Task: estimate the PBE0-D3(BJ)//ωB97X-D3(BJ) result for the gas-phase dissociative electron attachment e⁻ + dmap → (CH3)2NCH2C(O)CH3 + H⁻ (parent molecule: 1-dimethylamino-2-propoxyl radical) (remark: not checked against measurements).
Answer: thermochemical threshold Eth(0 K) 0.18 eV

Q: What does r²SCAN+rVV10 give for wurtzite Ga0.75Sc0.25N with Lu on 4.17% of the cation sites (stress-free, one quasi-random Ga34Sc12Lu2N48 cell, uniform polarization reversal through the layered hexagonal structure) (remark: not checked against measurements)?
A: The polarization reversal barrier is 240.2 meV per formula unit, the relative energy of the reversed state (initial state = 0, dopants not redistributed) is 3.8 meV per formula unit and the half of the polarisation reversal 2P_s along the c-axis is 118.2 μC/cm2.

Q: What does r²SCAN+rVV10 give for the reaction Ru(PhEt)(Et-chd) → Ru(PhEt)* + Et-chd (Ru(PhEt)(Et-chd) = (1-ethyl-1,4-cyclohexadiene)(ethylbenzene)ruthenium) at a full inhibitor layer of butylphosphonic acid (bound by BuPO3H2 + OH* → PC4H10O3* + H2O; 3.4 per nm²), less one molecule per cell, on OH-terminated amorphous SiO2 (4.1 OH nm⁻²) (1.45 nm² cell) (remark: not checked against measurements; from a constrained structure, not a true saddle; one patch of a glass that a learned potential made; the constraint may raise the top; the slab has a lower form; the true top may be higher)?
A: The transition-state level, with the zero of energy at the separated reactants is 2.29 eV, the transition-state energy relative to the adsorbed state is 3.24 eV and the transition-state destabilization by the inhibitor (positive if raised), inhibited minus uninhibited surface at their respective best sites is 1.99 eV.

Q: What does rev-vdW-DF2//r²SCAN+rVV10 give for the reaction Ga* + WCl6(g) → [1 W in Ga's place, with 3 Cl adsorbed]* + GaCl3(g) at a top Ga atom (originally bonded to 3 O) on β-Ga2O3 (010), clean surface (1.37 nm² cell) (remark: not checked against measurements; the surface is metastable, as it has a lower form)?
A: The reaction energy for the conversion step is -5.71 eV.